Simulation summary

KNaSbNbO₆ [Pmmm] was studied in PBE (remark: doubtful), where its harmonic average of the effective mass of holes over crystal directions equals 1.401 m₀.